Formula; Symmetry; Case; Functional; Lattice thermal conductivity along the a axis [W/mK]; κL,b [W/mK]; Lattice thermal conductivity along [001] [W/mK]
Ba2SrGa2As4; C2/m, no. 12; T = 600 K; r2SCAN+rVV10; 0.80; 1.4; 0.66